compound & system & functional & remark & thermochemical threshold energy at 0 K [eV] \\
\hline
gas-phase electron-impact dissociative ionization Cu(CO) + e⁻ → CO⁺ + Cu + 2e⁻ & - & PBE0-D3(BJ)//ωB97X-D3(BJ) & not checked against measurements & 14.52 \\
gas-phase ion-pair dissociation e⁻ + SrH$_{2}$ → SrH⁺ + H⁻ + e⁻ & - & PBE0-D3(BJ)//ωB97X-D3(BJ) & not checked against measurements & 6.98 \\
gas-phase dissociative electron attachment e⁻ + SiMe3(NEtMe) → SiMe3 + NEtMe⁻ & - & ωB97M-V//ωB97X-D3(BJ) & not checked against measurements & 3.54 \\
gas-phase dissociative ionization e⁻ + Hf(NHMe)(OMe)3 → Hf(OMe)3⁺ + NHMe + 2 e⁻ & - & PBE0-D3(BJ)//ωB97X-D3(BJ) & not checked against measurements & 9.97 \\
gas-phase dissociative electron attachment e⁻ + Zr(OMe)4(CO) → Zr(OMe)3(CO)⁻ + OCH3 & - & PBE0-D3(BJ)//ωB97X-D3(BJ) & not checked against measurements & 3.05 \\
the gas-phase dissociative ionization e⁻ + As(OMe) → As + OCH3⁺ (rearranged) + 2 e⁻ & - & r²SCAN-D4//ωB97X-D3(BJ) & not checked against measurements & 10.09 \\
ionizing electron–RuF(CO)$_{3}$ collision in the gas phase that yields the RuF(CO)$_{2}$ cation, a neutral CO fragment and 2 free electrons & - & PBE0-D3(BJ)//ωB97X-D3(BJ) & not checked against measurements; a ground state's spin is unsure & 10.36 \\
the gas-phase dissociative ionization e⁻ + CFClI2 → CFClI⁺ + I + 2 e⁻ & - & ωB97M-V//ωB97X-D3(BJ) & - & 9.62 \\
gas-phase ion-pair formation e⁻ + TiCp2 → TiCp⁺ + Cp⁻ + e⁻ & - & r²SCAN-D4//ωB97X-D3(BJ) & not checked against measurements & 8.52 \\
gas-phase negative ion formation via e⁻ + GeClBr$_{3}$ → GeClBr$_{2}$ + Br⁻ & - & ωB97M-V//ωB97X-D3(BJ) & not checked against measurements & -0.22 \\
the gas-phase dissociative electron attachment e⁻ + AlH2Me → AlHMe + H⁻ & - & r²SCAN-D4//ωB97X-D3(BJ) & not checked against measurements & 2.75 \\
gas-phase dissociative ionization e⁻ + SbHMe → SbH⁺ + CH3 + 2 e⁻ & - & ωB97M-V//ωB97X-D3(BJ) & not checked against measurements & 10.81 \\
gas-phase dissociative ionization e⁻ + BMe3(PH3) → BMe3 + PH3⁺ + 2 e⁻ & - & CCSD(T)//ωB97X-D3(BJ) & not checked against measurements & 9.87 \\
dissociative electron attachment to gas-phase SiI$_{4}$ yielding SiI$_{3}$⁻ + I & - & ωB97M-V//ωB97X-D3(BJ) & not checked against measurements & -0.57 \\
dissociative electron attachment to gas-phase GeH(OH)$_{3}$ yielding Ge(OH)$_{3}$⁻ + H & - & PBE0-D3(BJ)//ωB97X-D3(BJ) & not checked against measurements & 0.98 \\
gas-phase dissociative electron attachment e⁻ + Rh(CNMe) → Rh + CNMe⁻ (as loosely held pieces) & CNMe: methyl isocyanide & B2GP-PLYP-D3(BJ)//ωB97X-D3(BJ) & not checked against measurements; a ground state's spin is unsure; an atom's spin-orbit lowering may be too small & 2.49 \\